{"formula": "reaction chd* → cyclo[CH2CHCHCHCHCH]* + H* on Ir(111) precovered with 1.9 hfac per nm²", "case": "1.61 nm² cell, chd: 1,3-cyclohexadiene, hfac: hexafluoroacetylacetonate", "xc": "rev-vdW-DF2", "remark": "this method missed its lab check on clean surfaces' barriers; any barrier to entering the layer is left out", "energy of the transition state relative to the gas-phase reactant [eV]": -2.05}
{"formula": "the reaction HCOOH* → HCOO* + H* on Mo(110) precovered with 2.3 acac per nm²", "case": "1.75 nm² cell, acac: acetylacetonate", "xc": "r2SCAN+rVV10//rev-vdW-DF2", "remark": "the same calculation in rev-vdW-DF2 missed its lab check on clean surfaces' barriers; the layer has a lower arrangement that the search missed; any barrier to entering the layer is left out", "energy of the transition state relative to the gas-phase reactant [eV]": -1.26}